First-principles data

Si monovacancy on C11b MoSi₂(101) with Si termination, non-reconstructed surface, lowest-γ termination by r2SCAN + transition-state theory with r2SCAN vibrations (remark: this method missed its lab check on pure metals' adatoms; this ideal face wouldn't be stable in equilibrium; may not be converged with the cell's size) -> log10 surface mass diffusivity δD [cm³/s], stoichiometric crystal, [010] direction, 100 °C -45.6, log10 surface mass diffusivity δD [cm³/s], stoichiometric crystal, [010] direction, 300 °C -32.8, log10 surface mass diffusivity δD [cm³/s], stoichiometric crystal, [010] direction, 400 °C -29.2